Simulation summary

tetragonal Ca2AgY (P4mm) was studied in PET-OMAD-S (machine-learned potential), where its bulk modulus equals 30 GPa. rhombohedral rhenium triboride (ReB3) (R-3m) was studied in r2SCAN, where its resistivity from phonons at 300 K (in the basal plane) equals 72.34 μΩ cm, its resistivity from phonons at 300 K (along c) equals 40.30 μΩ cm, its electron-phonon coupling constant λ equals 1.141 and its electrons' mean free path at 300 K equals 2.278 nm. orthorhombic Ga3AsSb2 (Imm2) was studied in LDA, where its volume equals 25.8 Å³ per atom. SrCdSbH (P3m1) was studied in DD-r2SCANH, where its calculated band gap equals 1.88 eV. Within PBEsol, monoclinic HfSnSe4 (C2/m) is found to have a density of states within about 0.2 eV of the Fermi level of 0.263 states/eV per atom. Within HSE06, trigonal Pb2SnSSe2 (P-3m1) is found to have a volume of 27.7 Å³ per atom. Within LDA, hexagonal NbNi6Si (P-6m2) (on the lattice of NbNi6Ga) is found to have a density of states within about 0.2 eV of the Fermi level of 0.420 states/eV per atom. rhombohedral RbBaSrO6I (R3) was studied in WC (remark: doubtful), where its hole mass (harmonic mean over directions) equals 3.198 m_e. triclinic Mg4Cd2Te3S3 (P1) was studied in PBEsol, where its calculated band gap equals 1.57 eV. cubic Co3Ni (Pm-3m) (at 4.5 GPa) was studied in HSE06, where its density of states within about 0.2 eV of the Fermi level equals 0.405 states/eV per atom, its spin polarisation near the Fermi level equals -37.94 % and its largest spin moment on one atom equals 2.059 μB. Within PBEsol, CaIr2O6 (P-31m) is found to have a lowest optical phonon at the zone centre (negative if imaginary) of 157.1 cm⁻¹. tetragonal Ti4SnGeAs2Te4 (I-42m) was studied in r2SCAN+D3(BJ), where its volume equals 20.1 Å³ per atom.